Relaxed structures from a DFT study of the ligand transfer F* + SiCl4 → Cl* + SiFCl3, which hands Cl to a top La atom (originally bonded to 9 F; already with 2 Cl in place of as many F) on LaF3(0001)

They can include metastable forms and reference structures, such as a clean host or a free molecule. Learned potentials proposed many of the starting structures, and made any amorphous part.

A slab (Cl6F79La27Si), relaxed in r2SCAN+rVV10 with the first 24 atoms held:
113
Lattice="12.3864 0 0 6.1932 10.727 0 0 0 27.5" pbc="T T F"
F 9.851 0.834 6.003
F 6.738 0.966 6.004
F 1.99 1.778 6.003
F 3.66 4.408 6.004
F 12.938 4.535 6
F 8.18 5.353 6.004
F 9.845 7.982 6
F 6.738 8.114 6.003
F 14.376 8.937 6
F 10.323 3.577 6.57
F 16.513 7.152 6.57
F 10.322 10.725 6.57
F 0 0 7.025
F 6.193 3.575 7.03
F 12.386 7.151 7.018
La 8.314 2.275 7.205
La 4.007 2.389 7.205
La 12.455 2.486 7.204
La 14.505 5.848 7.205
La 10.198 5.968 7.205
La 6.259 6.062 7.205
La 8.312 9.424 7.204
La 16.392 9.543 7.204
La 12.455 9.638 7.205
F 14.446 3.579 8.001
F 8.261 7.155 8.011
F 14.452 10.72 8.011
F 2.257 0.898 8.414
F 5.839 1.168 8.432
F 10.482 1.501 8.403
F 8.467 4.471 8.408
F 12.028 4.722 8.412
F 4.276 5.084 8.416
F 14.657 8.052 8.41
F 5.844 8.328 8.394
F 10.469 8.683 8.412
F 8.165 2.103 9.607
F 12.663 2.388 9.618
F 3.91 2.615 9.614
F 14.298 5.714 9.608
F 6.481 6.005 9.585
F 10.212 6.203 9.589
F 8.126 9.316 9.625
F 12.659 9.527 9.623
F 16.38 9.76 9.63
F 4.14 0.036 10.411
F 10.305 3.566 10.413
F 4.135 7.127 10.362
F 6.184 3.577 10.633
La 10.283 1.212 10.825
La 12.369 4.728 10.84
La 4.082 4.767 10.838
La 8.278 4.793 10.815
La 6.19 8.283 10.806
La 14.504 8.347 10.834
La 10.291 8.384 10.833
La 2.097 1.218 10.855
La 6.214 1.166 10.865
F 12.394 7.16 10.901
F 6.191 10.712 10.864
F 8.28 7.162 11.183
F 14.429 3.589 11.315
F 14.446 10.696 11.273
F 10.449 5.702 12.034
F 5.914 5.889 12.045
F 4.329 2.229 12.09
F 12.103 2.393 12.08
F 8.261 2.642 12.078
F 14.647 6.206 12.058
F 16.657 9.165 12.123
F 12.036 9.581 12.103
F 8.505 9.828 12.121
F 9.954 0.842 13.163
F 8.202 5.253 13.185
F 6.759 8.118 13.151
F 6.517 1.052 13.323
F 2.002 1.631 13.287
F 3.874 4.59 13.307
F 12.619 4.859 13.299
F 10.164 8.06 13.303
F 14.242 8.522 13.29
F 10.266 3.467 13.697
F 4.253 7.142 13.877
F 4.076 0.13 13.968
F 6.211 10.695 14.116
F 6.228 3.605 14.17
La 10.301 5.764 14.443
La 6.308 6.047 14.442
La 8.317 2.275 14.493
La 12.339 2.415 14.481
La 4.035 2.49 14.486
La 14.539 6.09 14.462
La 8.322 9.439 14.51
La 16.498 9.496 14.517
La 12.253 9.584 14.484
F 12.352 7.149 14.773
F 14.359 3.718 14.971
F 14.418 10.602 15.041
F 8.37 7.095 15.175
F 6.007 8.386 15.547
F 10.452 1.382 15.575
F 8.551 4.381 15.568
F 11.678 4.345 15.726
F 15.016 8.026 15.731
F 10.362 8.968 15.735
Cl 2.003 1 16.299
Cl 5.943 1.301 16.31
Cl 4.372 5.008 16.299
F 13.596 5.789 16.998
Cl 10.835 6.453 17.777
Si 12.604 5.565 18.22
Cl 12.447 3.608 18.615
Cl 13.425 6.531 19.781

A slab (Cl6F79La27Si), relaxed in r2SCAN+rVV10 with the first 24 atoms held:
113
Lattice="12.3864 0 0 6.1932 10.727 0 0 0 27.5" pbc="T T F"
F 9.851 0.834 6.003
F 6.738 0.966 6.004
F 1.99 1.778 6.003
F 3.66 4.408 6.004
F 12.938 4.535 6
F 8.18 5.353 6.004
F 9.845 7.982 6
F 6.738 8.114 6.003
F 14.376 8.937 6
F 10.323 3.577 6.57
F 16.513 7.152 6.57
F 10.322 10.725 6.57
F 0 0 7.025
F 6.193 3.575 7.03
F 12.386 7.151 7.018
La 8.314 2.275 7.205
La 4.007 2.389 7.205
La 12.455 2.486 7.204
La 14.505 5.848 7.205
La 10.198 5.968 7.205
La 6.259 6.062 7.205
La 8.312 9.424 7.204
La 16.392 9.543 7.204
La 12.455 9.638 7.205
F 14.445 3.576 8.006
F 8.258 7.157 8.016
F 14.454 10.722 8.012
F 2.267 0.902 8.414
F 5.84 1.165 8.427
F 10.476 1.512 8.414
F 8.468 4.472 8.403
F 12.026 4.717 8.408
F 4.275 5.082 8.407
F 14.657 8.057 8.408
F 5.84 8.319 8.399
F 10.468 8.683 8.414
F 8.143 2.116 9.611
F 12.663 2.366 9.625
F 3.939 2.625 9.612
F 14.296 5.707 9.595
F 6.473 5.975 9.588
F 10.205 6.206 9.581
F 8.102 9.331 9.627
F 12.671 9.537 9.62
F 16.398 9.779 9.632
F 4.126 7.133 10.33
F 4.144 0.022 10.387
F 10.31 3.571 10.396
F 6.184 3.575 10.742
La 12.371 4.727 10.831
La 4.085 4.779 10.827
La 8.286 4.79 10.811
La 6.175 8.284 10.816
La 10.291 8.377 10.835
La 14.504 8.357 10.825
La 2.109 1.21 10.859
La 6.21 1.155 10.865
La 10.289 1.225 10.853
F 12.397 7.162 10.882
F 6.191 10.715 10.966
F 8.265 7.171 11.194
F 14.434 3.58 11.313
F 14.46 10.705 11.299
F 10.441 5.727 12.015
F 5.89 5.955 12.047
F 14.645 6.203 12.031
F 4.282 2.162 12.086
F 12.095 2.435 12.094
F 8.328 2.625 12.078
F 16.622 9.147 12.111
F 12.048 9.583 12.093
F 8.537 9.809 12.12
F 10.075 0.852 13.232
F 8.185 5.27 13.157
F 6.686 8.219 13.195
F 6.534 1.054 13.313
F 1.945 1.525 13.307
F 3.86 4.558 13.267
F 12.601 4.902 13.264
F 10.199 8.073 13.301
F 14.224 8.497 13.284
F 10.257 3.526 13.68
F 4.209 7.094 13.844
F 4.106 0.121 13.955
F 6.213 3.603 14.157
La 10.295 5.796 14.427
La 14.503 6.056 14.417
F 6.172 10.675 14.419
La 8.32 2.301 14.503
La 12.286 2.434 14.506
La 4.03 2.479 14.474
La 6.305 6.044 14.451
La 16.486 9.405 14.526
La 8.354 9.494 14.507
La 12.28 9.582 14.488
F 12.349 7.15 14.811
F 14.33 3.703 14.903
F 14.458 10.598 15.018
F 8.365 7.151 15.129
F 8.491 4.455 15.54
F 5.885 8.172 15.619
F 10.363 1.683 15.659
F 11.727 4.448 15.706
F 14.946 7.956 15.724
F 10.374 8.973 15.735
Cl 2.121 1.061 16.313
Cl 5.971 1.298 16.295
Cl 4.31 4.959 16.262
F 16.752 9.942 17.139
Si 17.249 9.369 18.546
Cl 6.87 9.427 18.57
Cl 16.557 7.502 18.739
Cl 16.476 10.597 19.937
